{"formula": "amorphous InGaZnO4 of low density (5.24 g/cm³)", "case": "Ga atom (bonded to 4 O at 1.81 to 1.88 Å) (the highest in coupling of 4 such), defect-free, quenched sample 3", "xc": "HSE06 on r²SCAN geometries", "remark": "such values missed their lab check; a learned potential made the glass; the sign means little, as η is near 1", "C_Q(⁷¹Ga) [MHz]": 14.9}